{"compound": "La2CrO6(20-1) surface", "space_group": "C2/c", "system": "2 O termination above O", "method": "DFT-r2SCAN", "E − E_VBM of occupied surface states [eV]": 0.27, "directionally averaged tensile surface stress [N/m]": 1.8}
{"compound": "orthorhombic PbBr2(101) surface", "system": "Br termination above Pb", "method": "r²SCAN+rVV10", "E − E_VBM of occupied surface states [eV]": 0.20, "depth of empty surface states below the conduction band minimum [eV]": 0.24, "directionally averaged tensile surface stress [N/m]": 0.4}
{"compound": "chalcopyrite-ordered Ga2SbAs(101) surface", "system": "half a layer of Ga termination above Sb", "method": "r²SCAN+rVV10", "E − E_VBM of occupied surface states [eV]": 0.29, "directionally averaged tensile surface stress [N/m]": 0.6}
{"compound": "RbCrV2O7", "space_group": "P2/c", "system": "(11-2) surface, ending in half a plane of O over half a plane of O and O", "method": "r²SCAN+U", "E − E_VBM of occupied surface states [eV]": 0.36, "directionally averaged tensile surface stress [N/m]": 0.7}
{"compound": "anhydrite (CaSO4)", "system": "(010)-oriented surface, 2 O termination above CaS", "method": "DFT-r2SCAN", "E − E_VBM of occupied surface states [eV]": 0.20, "depth of empty surface states below the conduction band minimum [eV]": 0.45, "directionally averaged tensile surface stress [N/m]": 1.3}
{"compound": "GaRhO3(0001) surface", "space_group": "R-3", "system": "Ga termination above 3 O", "method": "DFT-r2SCAN", "E − E_VBM of occupied surface states [eV]": 0.38, "directionally averaged tensile surface stress [N/m]": -1.9}
{"compound": "Sc2GeO5(10-1) surface", "space_group": "C2/c", "system": "O termination above ScO", "method": "DFT-r2SCAN", "E − E_VBM of occupied surface states [eV]": 0.35, "directionally averaged tensile surface stress [N/m]": 1.0}
{"compound": "CsMgCl3·6H2O(001) surface", "space_group": "C2/c", "system": "half a layer of CsCl2 termination above H", "method": "DFT-r2SCAN", "E − E_VBM of occupied surface states [eV]": 0.51, "directionally averaged tensile surface stress [N/m]": 0.2}
{"compound": "β-LiGaO2(110) surface", "system": "LiO termination above Li", "method": "DFT-r2SCAN", "E − E_VBM of occupied surface states [eV]": 1.78, "depth of empty surface states below the conduction band minimum [eV]": 0.25, "directionally averaged tensile surface stress [N/m]": -0.5}
{"compound": "zircon-type ScVO4(100) surface", "system": "O termination above ScVO2", "method": "DFT-r2SCAN", "E − E_VBM of occupied surface states [eV]": 0.35, "directionally averaged tensile surface stress [N/m]": -0.5}
{"compound": "SrAu2P4", "space_group": "Fddd", "system": "(001) surface, ending in half a plane of Sr over AuP2", "method": "DFT-r2SCAN", "E − E_VBM of occupied surface states [eV]": 0.11, "directionally averaged tensile surface stress [N/m]": -1.0}
{"compound": "C7H6CuMo2N4O7(102) surface", "space_group": "P-1", "system": "O termination above O and OH", "method": "r²SCAN+rVV10", "E − E_VBM of occupied surface states [eV]": 0.15, "directionally averaged tensile surface stress [N/m]": -0.2}
{"compound": "K4P2S6·4H2O(010) surface", "space_group": "P2_1/c", "system": "K termination above KS", "method": "DFT-r2SCAN", "E − E_VBM of occupied surface states [eV]": 0.19, "directionally averaged tensile surface stress [N/m]": 0.1}
{"compound": "RbLiBr2", "space_group": "Cmcm", "system": "(001) surface, ending in half a plane of RbLiBr over Br", "method": "r²SCAN+rVV10", "E − E_VBM of occupied surface states [eV]": 0.18, "depth of empty surface states below the conduction band minimum [eV]": 0.11, "directionally averaged tensile surface stress [N/m]": 0.0}
{"compound": "β-Li2BeSiO4(010) surface", "system": "O termination above LiBe, O and O", "method": "DFT-r2SCAN", "E − E_VBM of occupied surface states [eV]": 0.47, "depth of empty surface states below the conduction band minimum [eV]": 0.63, "directionally averaged tensile surface stress [N/m]": -0.1}
{"compound": "CsB3O5(001) surface", "space_group": "P2_12_12_1", "system": "half a layer of O termination above B, half a layer of O, O, Cs, B, B, O, O, O, O, B, B, Cs, O, 2 O, B, B, 2 O and O", "method": "DFT-r2SCAN", "E − E_VBM of occupied surface states [eV]": 1.82, "directionally averaged tensile surface stress [N/m]": -0.2}